[HSE06] trigonal Mg2Ir3Sb(10-10) in P-3m1, slab thickness = 15.3 Å: N(E) within ~0.2 eV of E_F = 0.291 states/eV per atom
[PBEsol] tetragonal Sr2TeH2(100) in I4/mmm, slab thickness = 12.3 Å: E_vac − E_VBM = 2.3 eV
[HSE06] rhombohedral CaTi4O8 in R-3m, neutral Ti vacancy (V_{Ti}) (site 1 of 2), simulation box of 26 atoms: N(E) within ~0.4 eV of E_F = 0.337 states/eV per atom
[r²SCAN] monoclinic Ba2YS3(010) in C2/m, slab thickness = 6.3 Å: workfunction = 2.4 eV
[r²SCAN] monoclinic Pt10CuAg in Cm: average distance from Cu to its 12 nearest neighbors = 2.767 angstrom, average distance from Ag to its 12 nearest neighbors = 2.791 angstrom
[PBEsol] orthorhombic La2Cu3Ga in Fmmm, neutral antisite La on the Ga sublattice (La_{Ga}), simulation box of 36 atoms: N(E) within ~0.4 eV of E_F = 0.822 states/eV per atom
[MACE-MPA-0 (machine-learned potential)] monoclinic La3Au2Cu4 in C2/m, neutral antisite La on the Au sublattice (La_{Au}), 27 atoms per supercell, pure elements as reference: E_f = 2.2 eV
[PBEsol] tetragonal MgPd2Ag in P4/mmm, neutral antisite Ag on the Mg sublattice (Ag_{Mg}), 32 atoms per supercell, pure elements as reference: E_f = 1.7 eV
[PET-OMat-S (machine-learned potential)] cubic MgTiFe4 in F-43m, neutral Fe vacancy (V_{Fe}), 24 atoms per supercell, pure elements as reference: E_f = 2.2 eV
[PBEsol] cubic Ba2CePtO6 in Fm-3m, K at the Ba position (K_{Ba}), 1 of 6 replaced: calculated widest gap in the density of states around E_F = 1.378 eV, calculated gap between the highest occupied and lowest unoccupied levels = 0.000 eV
[N12] ScBiTe3, two-dimensional crystal (remark: doubtful): EA = 4.2 eV
[r²SCAN] Rh3NiB2 in C2/m, neutral Ni vacancy, 36-atom cell: N(E) within ~0.4 eV of E_F = 0.603 states/eV per atom
[HSE06] orthorhombic La2HfO5 in Cmcm: calculated widest gap in the density of states around E_F = 5.099 eV, calculated gap between the highest occupied and lowest unoccupied levels = 5.099 eV
[LDA] rhombohedral Pt2Cu3Al2(11-20) in R3m, slab thickness = 5.5 Å: N(E) within ~0.2 eV of E_F = 0.398 states/eV per atom
[r²SCAN] TaWN in P4/nmm, (100) surface, 4.6 Å film: N(E) within ~0.2 eV of E_F = 0.604 states/eV per atom
[r²SCAN] chalcopyrite cadmium tin arsenide, Mg at the Cd position (Mg_{Cd}), 1 of 8 replaced: calculated gap between the highest occupied and lowest unoccupied levels = 0.060 eV
[HISS] tetragonal Hf5NbB4 in P4/m: calculated E_gap = 0.0 eV
[r²SCAN] orthorhombic TaNb3W5 in Imm2: volume per atom = 17 Å^3/atom
[HSE06+D3(BJ)] monoclinic ordered HfS0.5Se1.25Te0.25 in Pm, neutral Se vacancy (V_{Se}) (site 2 of 5), simulation box of 48 atoms (remark: doubtful): total spin moment m_s of the cell = 0.500 Bohr magnetons, largest local magnetic moment (spin contribution) = 0.061 Bohr magnetons
[r²SCAN] cubic HfFePtAl in F-43m: N(E) within ~0.2 eV of E_F = 0.354 states/eV per atom, mean Fermi velocity ⟨v_F⟩ = 4.449 10⁵ m/s, spin polarization P close to the Fermi level = 48.53 %, largest local magnetic moment (spin contribution) = 1.387 Bohr magnetons
[HSE06] Ti2WSi2, (101) film, about 11 Å thick (on the ordered crystal's own axes), with Nb for the outermost Ti: calculated E_gap = 0.0 eV
[PBEsol+SOC] trigonal SrBi2O6 in P-31m, Co at the Bi position (Co_{Bi}), 1 of 6 replaced: total spin moment m_s of the cell = 1.998 Bohr magnetons, largest local magnetic moment (spin contribution) = 1.169 Bohr magnetons, magnitude of the largest atomic orbital magnetic moment = 0.028 Bohr magnetons
[r²SCAN] NbMoO5 in P4/nmm (remark: doubtful): unit-cell parameter a = 6.998 angstrom, cell parameter along the c axis = 4.003 angstrom, mean nearest-neighbour (NN) spacing = 1.801 angstrom
[HSE06] triclinic YMnGeO5 in P-1, neutral antisite Mn on the Ge sublattice (Mn_{Ge}), 32 atoms per supercell, pure elements as reference (remark: doubtful: it includes the strain energy of another functional's geometry): E_f = 1.6 eV